Calculated properties

Crystal, Space group, System, Theory, Remark, Result
Sn5MgO6, #99, -, PBE+D3(BJ), -, hole mass (harmonic mean over directions) 1.402 m_e
Ge3Sn3N8, #174, -, GLLB-SC, doubtful, hole mass (harmonic mean over directions) 1.770 m_e
WMo2S4Se2, #156, uniaxial strain ∥ [1-100]: +2.25%, SCAN, -, hole mass (harmonic mean over directions) 0.852 m_e
Al4Se3S, P3m1, -, rev-vdW-DF2, -, hole mass (harmonic mean over directions) 0.463 m_e
BaCaTi2O6, #121, in the SrCaTi2O6 lattice, MS2, doubtful, hole mass (harmonic mean over directions) 1.164 m_e
Na3NbO8, #121, -, GGA-PBE, doubtful, hole mass (harmonic mean over directions) 5.684 m_e
In3AlP4, #8, -, rVV10, -, hole mass (harmonic mean over directions) 0.155 m_e
cubic LaAlO3, Pm-3m, -, GGA-PBE, doubtful, hole mass (harmonic mean over directions) 0.906 m_e
GeBiSbS4, #160, -, SCAN, doubtful: the gap is so narrow that the bands may be inverted, hole mass (harmonic mean over directions) 0.382 m_e
Sc3InN4, #166, -, GGA-PBEsol, -, hole mass (harmonic mean over directions) 0.387 m_e
ScTaO4, P21, -, r²SCAN, doubtful, hole mass (harmonic mean over directions) 3.305 m_e
YAlN2, C2/m, -, rev-vdW-DF2, -, hole mass (harmonic mean over directions) 1.062 m_e
SnCdTe2, -, sheet, r²SCAN, -, hole mass (harmonic mean over directions) 0.784 m_e
TlYS2, #166, -, r²SCAN, -, hole mass (harmonic mean over directions) 0.355 m_e; melting point 1509 K
Pb4SSeTe2, Pmm2, +0.8% biaxial strain in the (001) plane, GGA-PBE, -, "hole mass (harmonic mean over directions) 0.130 m_e; energy relative to the unstrained cell 1.033 meV/atom; mean in-plane stress, positive in tension 0.638 GPa"
Zn3STe2, #21, -, GGA-PBE, -, hole mass (harmonic mean over directions) 0.232 m_e
Mo4SSe7, Pm, +1.5% biaxial strain in the (001) plane, rev-vdW-DF2, -, "hole mass (harmonic mean over directions) 0.874 m_e; energy relative to the unstrained cell 5.761 meV/atom; mean in-plane stress, positive in tension 3.112 GPa"
In2O3, C2/m, -1% biaxial strain in the (100) plane, r2SCAN+D4, doubtful, hole mass (harmonic mean over directions) 3.313 m_e
H2CdGeO4, Pm, "-3% biaxial strain in the (001) plane, other dimensions held", GGA-PBEsol, -, "hole mass (harmonic mean over directions) 1.481 m_e; energy relative to the unstrained cell 18.58 meV/atom; mean in-plane stress, positive in tension -11.46 GPa"
TaSbO5, #107, external pressure of 20 GPa, LAK, doubtful, hole mass (harmonic mean over directions) 1.473 m_e
MgB2H8, P42nm, +1% biaxial strain in the (100) plane, GGA-PBEsol, -, "hole mass (harmonic mean over directions) 1.969 m_e; energy relative to the unstrained cell 0.163 meV/atom; mean in-plane stress, positive in tension 0.349 GPa"
CsKAs2F12, #2, -, AM05, -, hole mass (harmonic mean over directions) 6.830 m_e
KYTi2O6, P4/mmm, at 6 GPa, GGA-PBE, doubtful, hole mass (harmonic mean over directions) 1.156 m_e
molybdenum sulfoselenide, #164, +1.6% biaxial (0001) strain at constant perpendicular cell length, r2SCAN+D3(BJ), -, "hole mass (harmonic mean over directions) 0.780 m_e; energy relative to the unstrained cell 7.342 meV/atom; mean in-plane stress, positive in tension 3.940 GPa"